Simulation summary

α-aluminum(III) oxide [R-3c], complex formed by copper in an interstitial position and lanthanum substituting for aluminum (Cu<sub>i</sub>–La<sub>Al</sub>), charge 0, spin 1/2, about C1 symmetry, nucleus: O with 4 Al at 1.87 to 2.09 Å, 3.32 Å from the atom with the most spin by HSE06 (remark: this charge is never the stable one) -> principal ¹⁷O hyperfine value (smallest in size) -31.5 MHz, principal ¹⁷O hyperfine value (middle in size) -31.5 MHz, principal ¹⁷O hyperfine value (largest in size) -40.5 MHz, core-polarization part of the isotropic ¹⁷O hyperfine coupling 1.63 MHz
monoclinic HfO2 [P21/c], Ag on Hf's site, charge 0, spin 1/2, about C1 symmetry, nucleus: O with 2 Hf at 2.07 to 2.10 Å and 1 O at 2.36 Å, with the most spin by HSE06 -> principal ¹⁷O hyperfine value (smallest in size) 72.0 MHz, principal ¹⁷O hyperfine value (middle in size) 74.1 MHz, principal ¹⁷O hyperfine value (largest in size) -282 MHz, core-polarization part of the isotropic ¹⁷O hyperfine coupling 102 MHz